First-principles data

Compound & System & Method & Remark & Result \\
\hline
Cl substituting for Si at the coincidence interface of Pnma NiSi(010) with two sheets of graphene & interfacial area of 1.13 nm² per solute, 4:21 surface-cell matching, rotated 12.6°, strains of 2.4% and 1% applied to the graphene & RPBE+D4 & not checked against measurements; an idealized interface, with no sites tried inside the graphene; the solute relaxes over 1 Å off that site & ΔE_seg for the lowest-energy segregation site, bulk NiSi substitutional reference (negative = attractive) -3.59 eV \\
cubic diamond (C) & point defect F_{C}, +1 charge state, excluding phonon scattering by free carriers & r²SCAN + T-matrix and Boltzmann transport & this method missed its lab check on dopants that give free carriers & critical defect concentration for a 10% drop in κL at 300 K 1.8e+18 cm^-3; critical defect concentration for a 50% drop in κL at 300 K 2.6e+19 cm^-3 \\